First-principles data

## amorphous SiO2 surface with an OH density of 4.1 nm⁻², reaction O-[C3H9Si]* + Mo(NtBu)2(NMe2)2 → O-Mo(NtBu)2(NMe2)* + [C3H9Si]NMe2 (Mo(NtBu)2(NMe2)2 = bis(tert-butylimido)bis(dimethylamido)molybdenum) at a full inhibitor layer of (dimethylamino)trimethylsilane (bound by SiMe3(NMe2) + H* → SiC3H9* + C2H7N; 2.8 per nm²), less one molecule per cell,, 1.45 nm² cell
rev-vdW-DF2//r2SCAN+rVV10 results
remark: not checked against measurements; an unconfirmed saddle; one patch of a glass that a learned potential made; the slab has a lower form
transition-state level, with the zero of energy at the separated reactants: 1.61 eV
activation barrier from the adsorbed state: 2.26 eV

## amorphous Si3N4 with 4.3 NH2 and 4.3 NH per nm², reaction Ru(PhEt)(Et-chd) → Ru(PhEt)* + Et-chd (Ru(PhEt)(Et-chd) = (1-ethyl-1,4-cyclohexadiene)(ethylbenzene)ruthenium) at a full inhibitor layer of acetylacetone (enol) (bound by Hacac + NH2* → C5H7O2* + NH3; 3.4 per nm²), 1.16 nm² cell
optB88-vdW//r2SCAN+rVV10 results
remark: not checked against measurements; from a constrained structure, not a true saddle; its edge-sharing tetrahedra may be unusually reactive; one patch of a glass that a learned potential made; the slab has a lower form
transition-state level, with the zero of energy at the separated reactants: 4.50 eV
TS energy on the inhibited surface relative to that on the uninhibited surface, each at its best site: 3.55 eV

## clean (110) surface of tungsten, reaction AlMe2(OiPr) → AlMe(OiPr)* + Me* (AlMe2(OiPr) = isopropoxodimethylaluminium) at a full inhibitor layer of acetic acid (bound by AcOH → C2H3O2* + ½ H2; 7.4 per nm²), less one molecule per cell,, 1.48 nm² cell
optB88-vdW//r2SCAN+rVV10 results
remark: not checked against measurements; from a constrained structure, not a true saddle; the inhibitors move aside, over an unknown barrier
transition-state level, with the zero of energy at the separated reactants: 1.37 eV
activation barrier from the adsorbed state: 1.94 eV
TS energy on the inhibited surface relative to that on the uninhibited surface, each at its best site: 3.91 eV

## bare Cu(111), reaction [C6H6N]* + HfCpCl3 → Cl* + [C6H6N]Hf(C5H5)Cl2 (HfCpCl3 = trichloro(cyclopentadienyl)hafnium) at a full inhibitor layer of aniline (bound by aniline → C6H6N* + ½ H2; 5.4 per nm²), less one molecule per cell,, 1.48 nm² cell
rev-vdW-DF2//r2SCAN+rVV10 results
remark: not checked against measurements; a lower path may exist
transition-state level, with the zero of energy at the separated reactants: 2.31 eV
activation barrier from the adsorbed state: 2.83 eV